Simulation summary

With DFT-PBE, we obtain for GeC₅Si₂ (No. 8) (+2% strain applied along the [100] axis) a calculated band gap of 1.18 eV.
Calculations on 2H-CuInO₂ (under biaxial strain of +3.6% in the (0001) plane, other dimensions fixed) with r2SCAN+D3(BJ) yield a lowest optical phonon at the zone centre (negative if imaginary) of 41.76 cm⁻¹.
Calculations on Li₂MnO₂F (No. 9) (ε_biax = -1% in the (001) plane) with DFT-PBEsol (remark: doubtful: the gap is so narrow that the bands may be inverted) yield a mean electron effective mass of 0.58 electron masses.
Calculations on Hf₂GeO₆ (No. 164) with optB88-vdW (remark: doubtful) yield a mean electron effective mass of 0.88 electron masses.